Calculated properties

Fe0.25In1.75O3 [R-3c, #167], chemically disordered alloy
functional: DFT-HSE06
theoretical VBM–CBM gap: 2.8 eV

alpha-Sr3(PO4)2 (10-11) [R-3m, #166], top layer a half layer of Sr, then Sr and O, from the bulk band edges
functional: DFT-HSE06
CBM depth below vacuum: -1.9 eV

BaSi4O9 [P321, #150], oxygen vacancy (V_O), site 6g at 0.11 0.79 0.33
functional: r2SCAN with HSE06 band edges
no. of unpaired electrons for defect charge +2: 0.00
no. of unpaired electrons for defect charge 0: 0.00
no. of unpaired electrons for defect charge -1: 1
no. of unpaired electrons for defect charge -2: 0.00

LaLu0.625Sc0.375O3 [Pnma, #62], chemically disordered alloy
functional: DFT-r2SCAN
energy of mixing: 7.1 meV/atom
regular-solution coefficient of the mixing energy: 0.151 eV per shared site
density: 7.35 g/cc
excess volume over the linear Vegard interpolation between end members: 0.1 %

Nb2S9 [P-1, #2], hydrogen at an interstitial site (H_i)
functional: r2SCAN+rVV10 with HSE06 band edges
photoluminescence linewidth at 300 K for recombination of a conduction-band electron with the defect in charge state 0: 0.25 eV

NaCl-type ScBi (1 1 0), top layer a half layer of ScBi, then ScBi
functional: r2SCAN+rVV10
electron work function: 4.2 eV

cubic YSn3 (1 0 0), top layer a half layer of Sn, then YSn
functional: DFT-r2SCAN
surface energy γ: 0.5 J m⁻²

3R-CuScO2 (01-15), top layer a half layer of ScO2, then Cu, from the bulk band edges
functional: DFT-r2SCAN
valence band maximum below the vacuum level: 5.3 eV

In6TeO12 [R-3], Te on In's site, in the growth that favours it most
functional: r2SCAN with HSE06 band edges
remark: further charges may be stable
formation energy with the Fermi level at midgap: -1.31 eV

La3AlTiS7 [P63], (10-10) surface, ending in S over S and La, from the bulk band edges
functional: DFT-HSE06
valence band maximum below the vacuum level: 4.7 eV

HgCd2Te3 [Cc], (33-1) surface, ending in HgCd2Te3 over HgCd2Te3
functional: r2SCAN+rVV10
average surface formation energy: 0.33 J m⁻²
mean tensile surface stress τ (in-plane average): 0.3 N/m

PtSn4 [Ccce], (010) surface, ending in 2 Sn over Pt
functional: DFT-r2SCAN
direction-averaged surface stress (tensile positive): -0.9 N/m

ErAuAl (0 0 1) [Pnma, #62], top layer Er, then Au
functional: DFT-r2SCAN
surface energy γ: 1.6 J m⁻²

ST12 Ge (0 0 1), top layer a half layer of Ge, then Ge, Ge, Ge and Ge, from the bulk band edges
functional: DFT-HSE06
valence band maximum below the vacuum level: 5.0 eV
experiment: Ge (Fd-3m): ionisation energy 4.9 eV (photoemission threshold)

erniggliite (Tl2SnAs2S6), (10-11) surface plane, top layer S, then Tl, from the bulk band edges
functional: r2SCAN+rVV10
valence band maximum below the vacuum level: 5.9 eV

AgCuAl2Se4 [I-42m, #121], nitrogen incorporated on the selenium sublattice (N_Se), in the growth that favours it most
functional: r2SCAN with HSE06 band edges
remark: further charges may be stable
defect formation energy of the 0 charge state for E_F at the valence band edge: 2.27 eV
defect formation energy of the -1 charge state for E_F at the valence band edge: 2.76 eV